[r2SCAN+D3(BJ)] PtPd3S8 (space group P-3m1): density of states within about 0.4 eV of the Fermi energy = 0.255 states/eV per atom, highest phonon frequency at q = 0 for the cell used in the calculation = 347.8 cm^-1, E_mix (ref. PdS2 and PtS2, both P-3m1) = 2.184 meV/atom
[rMS-RPBEl] A15 Mo3Ge (space group Pm-3n): density of states within about 0.4 eV of the Fermi energy = 0.497 states/eV per atom
[HSE06] Sn4Rh4CaSr (space group Cmmm): density of states within about 0.4 eV of the Fermi energy = 0.310 states/eV per atom, highest phonon frequency at q = 0 for the cell used in the calculation = 232.6 cm^-1, E_mix (ref. SrRh2Sn2 and CaRh2Sn2, both I4/mmm) = 1.459 meV/atom
[HSE06] TaNb2Mo2Rh (space group I4mm): density of states within about 0.4 eV of the Fermi energy = 0.470 states/eV per atom
[PBEsol] Al2Mo3Fe (space group P3m1) (remark: not the ground state): density of states within about 0.4 eV of the Fermi energy = 0.675 states/eV per atom, spin polarisation of the electronic states near the Fermi level = 14.92 %, Hill shear modulus = 74.85 GPa, modulus of elasticity (Hill average) = 199.4 GPa, highest phonon frequency at q = 0 for the cell used in the calculation = 386.6 cm^-1, largest atomic spin magnetic moment = 1.609 Bohr magnetons
[PBEsol] Al3AuFeMn (space group I4/mmm): density of states within about 0.4 eV of the Fermi energy = 0.758 states/eV per atom, spin polarisation of the electronic states near the Fermi level = -51.12 %, largest atomic spin magnetic moment = 1.607 Bohr magnetons
[PBEsol+SOC] LaNiB2 (space group Amm2): density of states within about 0.4 eV of the Fermi energy = 0.586 states/eV per atom
[OFR2] PbSnHf4As6 (space group I-42m), biaxially strained by +0.8% in the (100) plane (remark: doubtful): density of states within about 0.4 eV of the Fermi energy = 0.400 states/eV per atom
[HSEsol] Zn2Mg3 (space group Immm): density of states within about 0.4 eV of the Fermi energy = 0.274 states/eV per atom
[rev-vdW-DF2] HfZrTi2Ta4Ge4 (space group Amm2), at 8 GPa: density of states within about 0.4 eV of the Fermi energy = 0.536 states/eV per atom
[LAK] AlWBa2O6 (space group Fm-3m): density of states within about 0.4 eV of the Fermi energy = 0.498 states/eV per atom
[BEEF-vdW] ZrY2C2N (space group C2/m): density of states within about 0.4 eV of the Fermi energy = 0.425 states/eV per atom, E_mix (ref. Y2ZrN3 and Y2ZrC3, both P-3m1) = -2.242 meV/atom